Q: What does harmonic transition-state theory on r2SCAN+rVV10//rev-vdW-DF2 give for the reaction Ir(C2H4)2(acac)* → Ir(CH3C(O)CC(CH3)O)(C2H4)2* + H* on Ir(211) precovered with 2.2 B per nm² (1.82 nm² cell, acac: acetylacetonate) (remark: the same calculation in rev-vdW-DF2 missed its lab check on clean surfaces' barriers; it may split as it lands; may be too fast, as any rise to the separated fragments isn't counted)?
A: The decadic logarithm of the forward rate coefficient in s⁻¹ at 200 °C is 8.8, the decadic logarithm of the forward rate coefficient in s⁻¹ at 300 °C is 9.5 and the decadic logarithm of the forward rate coefficient in s⁻¹ at 400 °C is 10.0.

Q: What does transition-state theory on rev-vdW-DF2//r2SCAN+rVV10 give for the reaction O-SiH(NMe2)(OH)* + H2O → O-SiH(OH)2* + HNMe2 (co-reactant's ligand exchange; following O-H* + SiH(NMe2)3 → O-SiH(NMe2)2* + HNMe2 and then O-SiH(NMe2)2* + H2O → O-SiH(NMe2)(OH)* + HNMe2; the grafted Si is bonded to one O of the surface) on α-cristobalite SiO2(101) with 4.9 single silanols per nm² (1.63 nm² cell) (remark: r2SCAN+rVV10 missed its lab check on barriers; a higher saddle may lie on the way; the products lie above the transition state)?
A: The log10 of the barrier-crossing rate in s⁻¹ per vacant site from the gas phase at 100 °C and 1 Torr is 1.0, the log10 of the barrier-crossing rate in s⁻¹ per vacant site from the gas phase at 200 °C and 1 Torr is 1.1, the log10 of the barrier-crossing rate in s⁻¹ per vacant site from the gas phase at 300 °C and 1 Torr is 1.2, the log10 of the barrier-crossing rate in s⁻¹ per vacant site from the gas phase at 400 °C and 1 Torr is 1.2, the log10 k for the surface reaction of the adsorbed reactant (k in s⁻¹, 100 °C) is 1.5 and the log10 k for the surface reaction of the adsorbed reactant (k in s⁻¹, 200 °C) is 3.8.

Q: What does HSE06 hybrid DFT give for vacant O site near the boundary between non-crystalline La2O3 and non-crystalline SiO2 (0.3 Å from interface 1 in a-SiO2, coordinated by 2 La and 1 Si) (remark: one site in one model; a metastable level; not converged with the cell's size; this method missed its lab check)?
A: The (+2/+1) charge transition level above the VBM of amorphous La2O3 is 2.77 eV, the thermodynamic transition level (+2/+1), energy below the conduction band minimum of amorphous La2O3 is 1.95 eV, the (+2/+1) charge transition level above the VBM of amorphous SiO2 is 4.82 eV and the thermodynamic transition level (+2/+1), energy below the conduction band minimum of amorphous SiO2 is 2.66 eV.

Q: What does HSE06 hybrid DFT give for the (Ge_La + F_O) complex in A-type lanthanum oxide (energetically preferred configuration in each charge state) (remark: not checked against measurements)?
A: The relaxation volume for q = +2, E_F at the VBM is 2.2 Å^3, the trace of the relaxation volume tensor for q = +2, E_F at the CBM is 3.9 Å^3, the ∂E^f/∂ε_biax, (001) plane, tensile ε > 0, q = +2, E_F = VBM is 193 meV/%, the strain sensitivity of the defect formation energy under [100] uniaxial tensile stress, signed minimum over orientations (q = +2, Fermi level at VBM) is -1 meV/% and the max ∂E_form/∂ε for [100] uniaxial stress, tension positive, maximum taken over orientations, charge state q = +2, ε_F = VBM is 50 meV/%.

Task: estimate the r2SCAN meta-GGA result for Mn in place of Ru at the RuAl(110) / 3C-SiC(111) (Si-terminated) coincidence interface (interfacial solute density of one atom per 1.64 nm², 13:20 surface cells in coincidence at 16.1°, SiC side strained by 0.8% and -1.3%) (remark: not checked against measurements; an idealized interface, with no sites tried inside the SiC).
Answer: free-surface segregation energy (substitutional, bulk RuAl reference, solute on the RuAl fracture face, negative = binding) -0.57 eV

Task: estimate the r2SCAN+rVV10 result for the etch step *Mo + *NH2 + HF(g) → *Mo-F + NH3(g) (HF turning NH2 into NH3; once the site has reacted with 2 HF) on bare β-Mo2N(001) (1.44 nm² cell) (remark: not checked against measurements; a better way to the gas may need less; its electronic state is in doubt; r2SCAN+rVV10's magnetism here may be an artefact; the surface is metastable, as it has a lower form).
Answer: energy change on desorption of the gaseous product 1.94 eV

Task: estimate the LAK on r2SCAN geometries result for an O atom (neighbours Zn at 1.90 Å (which has 4 O), In at 2.07 Å (4 O), In at 2.10 Å (6 O); 3.11 Å from the defect) at an O vacancy holding two H (charge 0; as two H on metals; the missing O was bonded to 3 In and 1 Zn; nearest metals In at 2.0 Å, In at 2.1 Å, In at 2.4 Å, Zn at 2.7 Å and In at 3.3 Å) in indium zinc oxide (amorphous, 2 In per 1 Zn) (remark: such values missed their lab check; a learned potential made the glass).
Answer: ¹⁷O quadrupole coupling constant (C_Q) 3.94 MHz and asymmetry parameter of the nuclear quadrupole interaction 0.66

Task: estimate the rev-vdW-DF2 result for gaseous InC8H18NO, the monomer of In2(C6H12NO)2(Me)4 (C6H12NO has SMILES CC([O-])=NC(C)(C)C) (from the crystal with space group P-1, hypothetical packing copied from the Al analogue).
Answer: lowest vibrational frequency in the harmonic approximation 31 cm^-1

Q: What does r2SCAN meta-GGA give for In interstitial in a-LaAlO3 (q = +3 e, averaged over the simulation cells) (remark: a learned potential made the glass)?
A: The Q_Bader(In) at the initial minimum of the migration path is 1.90 e, the total magnetization at the starting point of the migration path is 0.0 Bohr magnetons, the nearest-neighbor distance of In in the initial state of migration is 2.06 angstrom and the strain energy of the glass in the initial state of migration is 5.78 eV.

Task: estimate the r2SCAN molecular dynamics result for the recoil ejection of HfF from the surface of fluorinated monoclinic HfO2(001), with 7.6 bridging F per nm², then modified (added HF: 0.9 per nm²) (kick along the outward normal to the group HfF as a whole, which has 4 Hf-O and 2 Hf-F bonds to the surface and whose Hf lies 1.74 Å below the highest atom, 1.06 nm² cell at 0 K) (remark: not checked against measurements; may be off, as the trajectory didn't conserve energy well; it passes close to another atom; the threshold for a recoil of one of its atoms alone could be quite different).
Answer: minimum recoil energy for the Hf to leave as HfF3(OH) 13.8 eV

Q: What does HSE06 on r2SCAN geometries give for an In atom (neighbours O at 2.06, 2.19, 2.24 and 2.32 Å; H at 1.73 Å; nearest metal Zn at 2.94 Å; 1.73 Å from the defect) at an O vacancy with one H 4.3 Å away (charge +1; as H on metal; the missing O was bonded to 3 Ga and 1 Zn; the metals nearest to the vacant site are Ga at 2.1 Å, Zn at 2.2 Å, Ga at 2.4 Å, Ga at 2.5 Å and Ga at 3.1 Å) in a-InGaZnO4 (low density, 5.53 g/cc) (remark: such values missed their lab check, which had only other elements; a learned potential made the glass; the structure isn't a minimum in HSE06)?
A: The indium-115 quadrupolar coupling C_Q is -329 MHz and the asymmetry parameter of the nuclear quadrupole interaction is 0.61.

Task: estimate the r2SCAN meta-GGA result for monoclinic Hf0.5Zr0.5O2 (P21/c) alloyed with Y and V at 9.38% and 9.38% of the metal sites, respectively (fully relaxed, single Hf13Zr13Y3V3O64 SQS) (remark: not checked against measurements).
Answer: average ion-clamped dielectric constant ε_∞ 4.92

Q: What does DD-RSH-CAM give for an As_i center in rock-salt lead selenide (remark: a lower state may be missing; spin-orbit coupling matters here, and is left out; a charge may not be stable; this method missed its lab check)?
A: The E(3+/+) - E_VBM is 0.08 eV and the E_CBM - E(3+/+) is 0.45 eV.

Q: What does HSE06 on r2SCAN geometries give for an O atom (bonded to 4 Zn; 2.93 Å from the defect) at an O vacancy with one H 2.8 Å away (charge -1; as H on metal; the missing O was bonded to 1 Ga and 2 Zn; the metals nearest to the vacant site are Zn at 1.5 Å, Ga at 1.6 Å, Zn at 1.9 Å, Zn at 3.2 Å and Zn at 3.5 Å) in gallium zinc oxide (amorphous, 1 Ga per 5 Zn) (remark: such values missed their lab check; a learned potential made the glass; metals trap two of the electrons, and in HSE06 such forms are almost never as stable as charge +1)?
A: The ¹⁷O quadrupole coupling constant (C_Q) is -0.91 MHz.

Q: What does HSE06 hybrid DFT give for an O atom (bonded to 2 Si at 1.62 to 1.66 Å with an angle of 137°; 3.0 Å from the defect's centre; 0.8 Å into the amorphous SiO2 from the Si0.75Ge0.25/SiO2 interface at the channel's lower face) at a Si dangling bond (backed by two Ge and one O) with added OH (charge 0; 0.4 Å into the amorphous SiO2 from the Si0.75Ge0.25/SiO2 interface at the channel's lower face) in a stack of HfO2/SiO2 dielectric stack on the (001) surface of Si0.75Ge0.25 constrained in plane to the Si lattice constant (remark: one small model of the interface; the alloy is an ordered stand-in)?
A: The ground-state IAO charge of O is -0.90 e.

Q: What does transition-state theory on RPBE//r2SCAN+rVV10 give for the etch step (*NH)2(*O)SiF + HCl(g) → (*NH)2SiClF + *OH (HCl breaking the Si-O back bond) on Si2N2O (amorphous, surface groups per nm²: 1.7 NH2, 3.4 OH, 3.4 NH) (at the Si initially coordinated to one F (1.59 Å), one O (1.64 Å) and two N (1.69, 1.71 Å), cleavage of its 1.64 Å bond, 1.18 nm² surface cell) (remark: r2SCAN+rVV10 missed its lab check on barriers; a higher saddle may lie on the way; a proton is already shared or passed in the adsorbed state; its edge-sharing tetrahedra may be unusually reactive; one patch of a glass that a learned potential made; one site of one small amorphous model; the surface is metastable, as it has a lower form)?
A: The log₁₀ of the surface reaction rate constant k (s⁻¹) from the adsorbed state at 25 °C is -22.4, the log₁₀ of the surface reaction rate constant k (s⁻¹) from the adsorbed state at 250 °C is -7.1 and the log₁₀ of the surface reaction rate constant k (s⁻¹) from the adsorbed state at 600 °C is 1.0.